First-principles data

We ran CHGNet 0.3.0 (machine-learned potential) on Ni4In3Sn2Sb (space group P3m1) (-1.2% biaxial strain in the (0001) plane) and found that its E(ε) − E(0) is 1.241 meV per atom and its ⟨σ_∥⟩ (tension positive) is -0.848 GPa. When Ge3 H3 O6 Sc1 (space group R3m) is calculated with PBE0, the theoretical energy gap is 3.8 eV. When Ba2Au4Zn3Ga (space group P-4m2) (+1.5% biaxial strain in the (001) plane) is calculated with MACE-MPA-0 (machine-learned potential), the cell volume per atom is 24 Å³ per atom. When B1 N2 Sc1 (space group P3m1) is calculated with DD-PBE0, the theoretical energy gap is 2.9 eV.